Simulation summary

We ran DLPNO-CCSD(T)/CBS//B3LYP-D4 plus ωB97M-V/SMD solvation with no outer waters and a literature proton hydration energy on the aqueous equilibrium [Hf(C2H3O2)2(OH)2(H2O)2] ⇌ [Hf(C2H3O2)2(OH)3(H2O)]⁻ + H⁺ (ligand, in any protonation state: acetate) (remark: the same calculation in ωB97M-V/SMD missed its lab check; the method's mean absolute error on like measurements is 4.4 log units) and found that its acid dissociation exponent at 25 °C is 7.0.

We ran PBE0-D3(BJ)/SMD//B3LYP-D4 with 12 explicit outer waters on the loss of H⁺ from [Co(C2H3O2)(H2O)5]²⁺ to form [Co(C2H3O2)(OH)(H2O)4]⁺ in aqueous solution (ligand, in any protonation state: acetate) (remark: the same calculation in ωB97M-V/SMD missed its lab check; the method's mean absolute error on like measurements is 2.2 log units) and found that its acid dissociation exponent at 25 °C is 0.1.

When the aqueous deprotonation reaction [Pd(C2H3O2)(H2O)3]⁺ → [Pd(C2H3O2)(OH)(H2O)2] + H⁺ (ligand, in any protonation state: acetate) is calculated with r²SCAN-D4/SMD//B3LYP-D4 with 12 explicit outer waters (remark: the same calculation in ωB97M-V/SMD missed its lab check; the method's mean absolute error on like measurements is 2.6 log units), the acid dissociation exponent at 25 °C is 3.4.

When the aqueous acid–base equilibrium [Sr(C2O4)(H2O)6] ⇌ H⁺ + [Sr(C2O4)(OH)(H2O)5]⁻ (ligand, in any protonation state: oxalate) is calculated with LC-ωPBE-D3(BJ)/SMD//B3LYP-D4 with no outer waters and a literature proton hydration energy (remark: the same calculation in ωB97M-V/SMD missed its lab check; the method's mean absolute error on like measurements is 4.1 log units), the acid dissociation exponent at 25 °C is 18.6.

When the aqueous equilibrium [La(C6H4O2)(H2O)7]⁺ ⇌ [La(C6H4O2)(OH)(H2O)4] + 2 H2O + H⁺ (ligand, in any protonation state: catecholate) is calculated with PBE0-D3(BJ)/SMD//B3LYP-D4 with no outer waters and a literature proton hydration energy (remark: the same calculation in ωB97M-V/SMD missed its lab check; the method's mean absolute error on like measurements is 4.1 log units), the acid dissociation exponent at 25 °C is 13.4.

When the dissociation of [In(C3H4N2)2(H2O)4]³⁺ into [In(C3H4N2)2(OH)(H2O)3]²⁺ and H⁺ in water (ligand, in any protonation state: pyrazole) is calculated with LC-ωPBE-D3(BJ)/SMD//B3LYP-D4 with no outer waters and a literature proton hydration energy (remark: the same calculation in ωB97M-V/SMD missed its lab check; the method's mean absolute error on like measurements is 4.1 log units), the acid dissociation exponent at 25 °C is 2.0.

When the aqueous deprotonation reaction [ScF2(H2O)4]⁺ → [ScF2(OH)(H2O)3] + H⁺ is calculated with r²SCAN-D4/SMD//B3LYP-D4 with no outer waters and a literature proton hydration energy (remark: the same calculation in ωB97M-V/SMD missed its lab check; the method's mean absolute error on like measurements is 4.0 log units), the acid dissociation exponent at 25 °C is 5.5.

When the aqueous deprotonation reaction [Au(C2H9N2)(OH)]⁺ → [Au(C2H8N2)(OH)] + H⁺ (ligand, in any protonation state: ethylenediamine) is calculated with r²SCAN-D4/SMD//B3LYP-D4 with 12 explicit outer waters (remark: the same calculation in ωB97M-V/SMD missed its lab check; the method's mean absolute error on like measurements is 2.6 log units), the acid dissociation exponent at 25 °C is 8.1.

We ran ωB97M-V/SMD//B3LYP-D4 with 12 explicit outer waters on the aqueous equilibrium [Ce(C10H13N2O8)(H2O)2] ⇌ [Ce(C10H12N2O8)(H2O)2]⁻ + H⁺ (ligand, in any protonation state: ethylenediaminetetraacetate) (remark: this method missed its lab check; the method's mean absolute error on like measurements is 1.6 log units) and found that its acid dissociation exponent at 25 °C is 2.6 and its ΔrG⦵(25 °C) is 15.0 kJ/mol.

When the aqueous acid–base equilibrium [Ru(C2O4)(H2O)4] ⇌ H⁺ + [Ru(C2O4)(OH)(H2O)3]⁻ (ligand, in any protonation state: oxalate) is calculated with DLPNO-CCSD(T)/CBS//B3LYP-D4 plus ωB97M-V/SMD solvation with no outer waters and a literature proton hydration energy (remark: the same calculation in ωB97M-V/SMD missed its lab check; the method's mean absolute error on like measurements is 4.4 log units), the acid dissociation exponent at 25 °C is 13.8.

When the dissociation of [Mn(C4H5O6)(H2O)4]⁺ into [Mn(C4H4O6)(H2O)3], H2O and H⁺ in water (ligand, in any protonation state: L-tartrate) is calculated with r²SCAN-D4/SMD//B3LYP-D4 with no outer waters and a literature proton hydration energy (remark: the same calculation in ωB97M-V/SMD missed its lab check; the method's mean absolute error on like measurements is 4.0 log units), the acid dissociation exponent at 25 °C is 0.1.

We ran LC-ωPBE-D3(BJ)/SMD//B3LYP-D4 with no outer waters and a literature proton hydration energy on the aqueous deprotonation reaction [Mn(C2H7O7P2)(H2O)4]⁺ → [Mn(C2H6O7P2)(H2O)4] + H⁺ (ligand, in any protonation state: 1-hydroxyethane-1,1-diphosphonate) (remark: the same calculation in ωB97M-V/SMD missed its lab check; the method's mean absolute error on like measurements is 4.1 log units) and found that its acid dissociation exponent at 25 °C is -0.4.

When the loss of H⁺ and H2O from the neutral complex [Hf(HPO4)(H2PO4)(OH)(H2O)3] to form [Hf(HPO4)2(OH)(H2O)2]⁻ in water (ligand, in any protonation state: phosphate) is calculated with LC-ωPBE-D3(BJ)/SMD//B3LYP-D4 with no outer waters and a literature proton hydration energy (remark: the same calculation in ωB97M-V/SMD missed its lab check; the method's mean absolute error on like measurements is 4.1 log units), the acid dissociation exponent at 25 °C is 1.7.

We ran ωB97M-V/C-PCM//B3LYP-D4 with no outer waters and a literature proton hydration energy on the aqueous acid–base equilibrium [Ge(H2PO4)2(OH)2(H2O)] ⇌ H⁺ + [Ge(H2PO4)2(OH)3]⁻ (ligand, in any protonation state: phosphate) (remark: the same calculation in ωB97M-V/SMD missed its lab check) and found that its acid dissociation exponent at 25 °C is -7.2.

We ran DLPNO-CCSD(T)/CBS//B3LYP-D4 plus ωB97M-V/SMD solvation with no outer waters and a literature proton hydration energy on the aqueous equilibrium [Sc(C2O4)(H2O)5]⁺ ⇌ [Sc(C2O4)(OH)(H2O)4] + H⁺ (ligand, in any protonation state: oxalate) (remark: the same calculation in ωB97M-V/SMD missed its lab check; the method's mean absolute error on like measurements is 4.4 log units) and found that its acid dissociation exponent at 25 °C is 5.4.

We ran PBE0-D3(BJ)/SMD//B3LYP-D4 with no outer waters and a literature proton hydration energy on the aqueous acid–base equilibrium [Zr(C2H4NO2)2(OH)2(H2O)] ⇌ H⁺ + [Zr(C2H4NO2)2(OH)3]⁻ (ligand, in any protonation state: glycinate) (remark: the same calculation in ωB97M-V/SMD missed its lab check; the method's mean absolute error on like measurements is 4.1 log units) and found that its acid dissociation exponent at 25 °C is 7.7.